1. Al2 Ga1 In1 N4 (space group Pm): GLLB-SC calculated minimum direct band gap 2.979 eV
2. zirconium monosilicide (space group P6_3/mmc), (0001)-plane biaxial strain: +1.6%: LDA strain energy 4.385 meV/atom, average of the two in-plane principal stresses (tension taken as positive) 2.360 GPa
3. Ru2PtNi (space group P4mm): PBEsol electronic DOS in a window of about ±0.2 eV centered on the Fermi energy 1.185 states/eV per atom, average electron speed at the Fermi level 3.830 10⁵ m/s
4. Co2 Ni1 Ru1 Si8 (space group R3m), -3% uniaxial deformation along [1-100]: LDA calculated energy band gap 0.00 eV
5. Ga1 N2 Y1 (space group P3m1): PBEsol lattice constant a 3.520 Å, lattice constant c 5.450 Å, mass per unit volume 5.300 g/cm3, average nearest-neighbor distance 2.020 Å, shortest Y–neighbor distance in the first coordination shell 2.156 Å, d_max from Y to its first coordination shell 2.310 Å
6. ZrNbRu2Si2 (space group Pm): r2SCAN electronic DOS in a window of about ±0.4 eV centered on the Fermi energy 0.567 states/eV per atom
7. C1 Hf2 N4 Zr3 (space group I4mm), +2% uniaxial deformation along [110]: PBE lattice constant a 3.273 Å, lattice constant c 22.95 Å, mass per unit volume 9.439 g/cm3, average nearest-neighbor distance 2.269 Å, shortest Zr–neighbor distance in the first coordination shell 2.284 Å, d_max from Zr to its first coordination shell 2.347 Å
8. Pb2AlTaO6 (space group Fm-3m): AM05 calculated energy band gap 2.66 eV